P-4m2 Si₃Ge with 1.9×10²⁰ Ga atoms/cm³ occupying 0.521% of the Si positions, ordered alloy, neutral dopants (periodic supercell), site neighbored by 2 Si and 2 Ge, pristine r2SCAN lattice, site symmetry mm2, spin-orbit coupling excluded by TASK on r2SCAN geometries (remark: not checked against measurements; another form is close in energy, and other methods may prefer it) => E_VBM − EF 0.124 eV, conduction band minimum relative to the Fermi level 0.846 eV
amorphous InGaZnO4 (cooled at 3 K/ps), O atom (neighbours Ga at 1.87 Å (which has 4 O), In at 2.15 Å (6 O), In at 2.16 Å (4 O); 2.44 Å from the defect) at interstitial H (charge -1; as H on metal; nearest metals Ga at 1.8 Å, In at 1.9 Å, Ga at 2.6 Å, In at 2.8 Å and Zn at 3.5 Å) by HSE06 ΔSCF on r2SCAN geometries (remark: not checked against measurements; a learned potential made the glass; usually not the lowest form at this charge; includes a lasting rearrangement of the glass; without the cell's charged background, about 0.2 eV higher per unit of positive charge) => O 1s chemical shift in binding energy, referenced to the average of all O sites in the defect-free film -0.65 eV
splitting of chemisorbed CH₃CHCH₃ into adsorbed CH₃CCH₃ and a hydrogen adatom on Al-terminated NiAl(100) by RPBE//rev-vdW-DF2 (remark: not checked against measurements) => reaction energy with each species adsorbed separately 0.13 eV
amorphous phase of In-Ga-Zn-O with 2:3:1 cation stoichiometry, 36 Ga atoms, defect-free, melt-quenched sample 3 by r²SCAN (remark: not checked against measurements; a learned potential made the glass) => σ of the initial-state Ga 1s CLS over atoms 0.27 eV, minimum initial-state ΔBE(Ga 1s) referenced to the average BE -0.58 eV, largest positive deviation of the initial-state Ga 1s core-electron binding energy (CEBE) from its mean over the atoms 0.55 eV
AlN (wurtzite), Mg content 16.7% and Zr content 16.7% of cation sites, film orientation (0001), biaxial strain +1%, one Al₃₂Mg₈Zr₈N₄₈ SQS, switching path: uniform, via layered hexagonal by r²SCAN (remark: not checked against measurements) => ferroelectric switching barrier 203.4 meV per formula unit, end-point energy difference of the switching path (final minus initial) at fixed dopant arrangement -5.7 meV per formula unit, Psp (half the switching charge along c) 109.0 μC cm⁻²
GaN(0001) with an overlayer of Al₂O₃, O atom (bonded to 3 Al at 1.72 to 1.91 Å; 4.0 Å from the defect's centre; 3.4 Å into the amorphous Al2O3 from the interface at the N face (000-1) of GaN) at interstitial H (charge -1; 5.2 Å into the amorphous Al2O3 from the interface at the Ga face (0001) of GaN) in a stack by PBEsol ΔSCF on HSE06 geometries (remark: atoms' shifts narrowly missed their lab check; one small model of the interface; the glass has partly ordered; atoms move off their sites) => O 1s XPS peak shift toward higher binding energy from the average position inside the amorphous Al₂O₃ before the defect is introduced -0.91 eV, oxygen 1s chemical shift excluding final-state screening, referred to the average photoemission line inside the amorphous Al₂O₃ film without the defect -0.81 eV, final-state shift ΔEFS(O 1s) vs. the mean line inside a-Al₂O₃ without the defect -0.10 eV
Ge–N bond-breaking step in wet etching of surface-oxidized germanium nitride by aqueous HF with H₃O⁺ (GeF₃-NHGe(OH)₃ cluster), reactants plus 3 explicit H2O, preformed etchant complex conc. 1 M, associative mechanism by ωB97M-V/SMD//B3LYP-D4 (remark: this method missed its lab check; the change with temperature is unreliable; rough, as its top isn't a saddle) => Gibbs free energy of activation ΔG‡ at 80 °C for the greatest climb from the reactants or any previously reached minimum 50.5 kJ/mol, log10 of the pseudo-first-order Eyring rate constant per bond in s⁻¹ at 80 °C and 1 mol/L preassociated etchant 5.4
amorphous gallium zinc oxide with an atomic Ga:Zn ratio of 1:2, O atom (bonded to 1 Ga and 2 Zn at 1.82 to 1.96 Å) (the higher in coupling of 2 such), defect-free, melt-quenched sample 5 by HSE06 on r2SCAN geometries (remark: such values missed their lab check; a learned potential made the glass) => C_Q(¹⁷O) 5.19 MHz
dissociation of AlH(CH₃)₂* into Al(CH₃)₂* and H* on the Al-terminated θ-CuAl₂(001) surface precovered with 6.8 I atoms/nm², supercell area of 1.46 nm² by harmonic transition-state theory on rev-vdW-DF2 (remark: this method missed its lab check on clean surfaces' barriers; the surface itself rearranges; the layer rearranges into a higher form than its reference, and a lower one may exist) => log10 of the backward rate constant in site⁻¹ s⁻¹ at 300 °C and unit coverages 3.5
IrSi in Pnma, MnP-type structure, axes b < a < c, in shear on (001) along [010], other stresses relaxed by r²SCAN => strain along the plane normal under 1.4% shear 0.0 %, strain along the plane normal under 3.5% shear 0.1 %, strain along the plane normal under 7% shear 0.6 %, strain along the plane normal under 10.5% shear 1.4 %, strain along the plane normal under 12.2% shear 2.4 %, strain along the plane normal under 13% shear 3.2 %
bare a-Al₂O₃, one impact of a neutral 5 eV H atom, normal incidence, impact line 0.79 Å from an O atom 0.6 Å below the top and 0.88 Å from an Al atom 1.2 Å below the top, slab at 0 K by r2SCAN molecular dynamics (remark: not checked against measurements; one trajectory, not a mean; a learned potential made the glass) => number of substrate bonds left broken 0.00
surface reaction Mo(NH₂)(PF₃)(ads) → Mo(PF₃)(ads) + NH₂(ads) on Mo/N-terminated β-Mo₂N(001) by RPBE//rev-vdW-DF2 (remark: this method puts whole depositions too far uphill) => reaction energy with each species adsorbed separately 0.70 eV
aqueous cleavage of the Si-B bond of SiF3-BH3⁻ (a cluster model of boron-doped silicon) by water, model with 3 extra explicit waters, reacting associatively in pure water by ωB97M-V/C-PCM//B3LYP-D4 (remark: this method missed its lab check) => ΔG of the product complex vs. separated reactants (25 °C) -27.0 kJ/mol
C (interstitial) at the commensurate heterointerface of Al₃Sc(111) with the N-terminated (0001̄) surface of wurtzite AlN, one solute per 1.16 nm² of interface, lattice-matched at 4:13 surface cells with a 13.9° twist, mismatch strain of 3.2% and 3.2% taken up by AlN by GGA-PBEsol (remark: the same calculation in r2SCAN missed its lab check; an idealized interface, with no sites tried inside the AlN; the conductor would break within itself first; the fracture surfaces are metastable) => change in Griffith work of interfacial separation per solute atom (Rice-Wang, negative if embrittling), solute on the Al₃Sc fracture surface 0.31 eV
reaction SiH3CH3* → CH3* + SiH3* on Ru/Si-terminated CsCl-type RuSi(110) precovered with 8.2 CH3 per nm², supercell area of 0.97 nm² by harmonic transition-state theory on RPBE//rev-vdW-DF2 (remark: the saddle has no imaginary mode on a rigid slab; the surface itself rearranges; the layer rearranges into a higher form than its reference, and a lower one may exist; the saddle is mainly another motion than the bond's breaking) => log10(reaction probability per collision from the gas) at 300 °C, site blocking by the layer ignored -36.4
alpha-quartz SiO₂ in P3₂21, fluorine-germanium pair (FO–GeSi), ground-state configuration in each charge state by HSE (remark: not checked against measurements) => ΔE_form at ε_vol = -1.5% (hydrostatic), q = +1, EF at VBM -5 meV, ΔE_form at ε_vol = +1.5% (hydrostatic), q = +1, EF at VBM 10 meV, strain-induced shift in formation energy under -2% in-plane biaxial strain on (001), q = +1, EF = E_VBM -25 meV, strain-induced shift in formation energy under +2% in-plane biaxial strain on (001), q = +1, EF = E_VBM 44 meV, formation enthalpy change of the defect in charge state +1 with uniaxial loading along [100] to -1% strain, preferred orientation, Fermi energy at the valence-band edge -15 meV, formation enthalpy change of the defect in charge state +1 with uniaxial loading along [100] to +1% strain, preferred orientation, Fermi energy at the valence-band edge 10 meV